{"compound": "a single Zn adatom at a B step (with a triangular microfacet) of Al(111)", "method": "r2SCAN+rVV10", "remark": "this method missed its lab check on metal adatoms", "adatom binding energy at the foot of the step, relative to the free atom (negative if bound) [eV]": -1.529}
{"compound": "isolated Co adatom at a close-packed step edge of Ag(100)", "method": "r2SCAN+rVV10", "remark": "this method missed its lab check on metal adatoms", "adatom binding energy at the foot of the step, relative to the free atom (negative if bound) [eV]": -3.285}
{"compound": "isolated Sb adatom at the A-type step (square microfacet) of Cu(111)", "method": "GGA-PBEsol", "remark": "not checked against measurements", "adatom binding energy at the foot of the step, relative to the free atom (negative if bound) [eV]": -4.510}
{"compound": "isolated Ni adatom at a close-packed step edge of Rh(100)", "method": "GGA-PBEsol", "remark": "the same calculation in r2SCAN+rVV10 missed its lab check on metal adatoms", "adatom binding energy at the foot of the step, relative to the free atom (negative if bound) [eV]": -5.332}
{"compound": "isolated Au adatom at the A-type step (square microfacet) of Hf(0001)", "method": "r2SCAN+rVV10", "remark": "this method missed its lab check on metal adatoms; the program warned about an electronic state; the slab's magnetism may be an artefact", "adatom binding energy at the foot of the step, relative to the free atom (negative if bound) [eV]": -5.400}
{"compound": "isolated Cu adatom at the B-type step (triangular microfacet) on Pd(111)", "method": "GGA-PBEsol", "remark": "the same calculation in r2SCAN+rVV10 missed its lab check on metal adatoms; the program warned about an electronic state", "adatom binding energy at the foot of the step, relative to the free atom (negative if bound) [eV]": -3.978}
{"compound": "isolated Mo adatom at the A-type step (square microfacet) of Ti(0001)", "method": "r2SCAN+rVV10", "remark": "this method missed its lab check on metal adatoms; the adatom is metastable, as it's lower once it enters or rearranges the surface", "adatom binding energy at the foot of the step, relative to the free atom (negative if bound) [eV]": -5.135}
{"compound": "a single In adatom at an A step (with a square microfacet) of Ru(0001)", "method": "RPBE", "remark": "the same calculation in r2SCAN+rVV10 missed its lab check on metal adatoms", "adatom binding energy at the foot of the step, relative to the free atom (negative if bound) [eV]": -3.437}